Simulation summary

r²SCAN run on RuNiSi4 (P4/mmm) finished: density of states within about 0.2 eV of the Fermi level = 0.345 states/eV per atom
LDA run on Hf2Al3 (Fdd2) finished: density of states within about 0.2 eV of the Fermi level = 0.527 states/eV per atom
LDA run on C16 Zr2Ni (101), film 8.0 angstroms in thickness finished: density of states within about 0.2 eV of the Fermi level = 1.258 states/eV per atom
optB88-vdW run on TiWSi4 (F222, #22) finished: density of states within about 0.2 eV of the Fermi level = 0.328 states/eV per atom
PBEsol+D3(BJ) run on MgGaN (100) (P4/nmm, #129), film 4.8 angstroms in thickness (remark: doubtful) finished: density of states within about 0.2 eV of the Fermi level = 0.139 states/eV per atom
PBEsol run on delta-TiH2 (Fm-3m), (111) surface, 12.8 Å film finished: density of states within about 0.2 eV of the Fermi level = 0.724 states/eV per atom
PBEsol run on NiCuAl2 (110) (P4/mmm, #123), film 6.2 angstroms in thickness finished: density of states within about 0.2 eV of the Fermi level = 0.425 states/eV per atom
r²SCAN run on YbBiSb (Amm2, #38) (remark: doubtful) finished: density of states within about 0.2 eV of the Fermi level = 0.660 states/eV per atom